DFT results

Q: What does r2SCAN+U give for a random mixed crystal of Ni$_{0.25}$Zn$_{0.75}$WO$_4$ (P2/c, monoclinic)?
A: The average sphere-integrated spin moment magnitude per Ni atom is 1.71 μB.